{"formula": "MnP-type molybdenum monoarsenide", "case": "r2SCAN structure, axes b < a < c", "xc": "LAK", "ρλ along the a axis at constant λ [×10⁻¹⁶ Ω m²]": 16.1, "b-axis ρ₀λ figure of merit in the constant-mean-free-path approximation [×10⁻¹⁶ Ω m²]": 18.3, "ρ₀λ product along c (constant mean free path approximation) [×10⁻¹⁶ Ω m²]": 28.9, "product of bulk resistivity and electron mean free path ρ0λ (constant λ, conductivity averaged over directions) [×10⁻¹⁶ Ω m²]": 19.8}